Computed values

According to r2SCAN+rVV10, MgMnTa2Se6 (space group P-1) has a maximum local moment m_max of 4.35 Bohr magnetons, a saturation magnetisation μ_0M_s of 0.08 T, an absolute value of the spin polarization at E_F of 32 % and an E(lowest non-FM order) − E(FM) of -45 meV per magnetic atom.